First-principles data

When AlBP2 (space group R3m) is calculated with PBEsol on HSE06 bands+SOC (remark: doubtful), the average hole mobility in the strained plane at 300 K is 224.7 cm2/V·s and the hole mobility μh normal to the plane of strain at 300 K is 363.9 cm2/V·s.